Relaxed structures from a DFT study of the gas-phase ligand exchange Sn(N(CH3)2)4 + SiH2Cl2 → Sn(N(CH3)2)3Cl + SiH2ClN(CH3)2

They can include metastable forms and fragments. Learned potentials proposed many of the starting structures.

The reactants' complex (8 C, 2 Cl, 26 H, 4 N, 1 Si and 1 Sn atoms, singlet), relaxed in ωB97X-D3(BJ):
42
pbc="F F F"
Sn -0.253 0.133 -0.082
C -2.998 -0.466 -1.063
H -3.424 -0.648 -2.067
H -3.668 -0.951 -0.325
H -3.026 0.619 -0.883
N -1.638 -0.966 -0.985
C -1.523 -2.392 -1.222
H -1.866 -2.645 -2.243
H -2.13 -2.983 -0.508
H -0.479 -2.725 -1.128
C -0.176 -1.829 2.133
H -1.197 -1.559 2.459
H 0.369 -2.261 2.984
H -0.242 -2.603 1.356
N 0.561 -0.669 1.618
C 0.898 0.271 2.691
H 0.021 0.516 3.315
H 1.302 1.204 2.275
H 1.671 -0.184 3.331
C -1.799 2.284 1.302
H -2.861 2.199 0.995
H -1.636 1.594 2.143
H -1.648 3.31 1.685
N -0.87 2.007 0.221
C -1.053 2.873 -0.93
H -0.342 2.616 -1.73
H -2.076 2.817 -1.357
H -0.868 3.927 -0.652
C 1.495 -0.497 -2.392
H 0.84 0.069 -3.078
H 2.509 -0.54 -2.813
H 1.122 -1.528 -2.318
N 1.547 0.11 -1.056
C 2.276 1.384 -1.081
H 2.178 1.904 -0.118
H 1.91 2.052 -1.878
H 3.345 1.177 -1.254
Cl 2.96 -2.533 2.104
Si 2.397 -1.252 0.479
H 2.919 0.007 1.049
H 1.41 -2.177 -0.151
Cl 4.043 -1.667 -0.826
